Computed values

Calculations on Mn3 O6 V1 [Cmc2$_1$] with HSE06 yield a max abs(m) in Mn atomic spheres of 4.18 μB.
With HSE06, we obtain for Ni2 Se4 W1 [I$\bar{4}$2m] a max abs(m) in Ni atomic spheres of 0.89 μB.
With HSE06, we obtain for F8 Hg2 Na3 [C2/m] a max abs(m) in Hg atomic spheres of 0.16 μB and a max abs(m) in F atomic spheres of 0.10 μB.
Calculations on Br5 Ga1 U1 [C2/c] with HSE06 yield a max abs(m) in U atomic spheres of 1.94 μB.
With HSE06, we obtain for F2 O4 V3 [P$\bar{1}$] a max abs(m) in V atomic spheres of 1.53 μB.
With HSE06, we obtain for Cl2 Mn1 [P$\bar{3}$m1] a max abs(m) in Mn atomic spheres of 4.51 μB.
With HSE06, we obtain for Ba1 La2 O5 Ti1 [Immm] a max abs(m) in Ti atomic spheres of 0.60 μB.
With HSE06, we obtain for Ca(O2)2 [P2/m] a max abs(m) in O atomic spheres of 0.56 μB.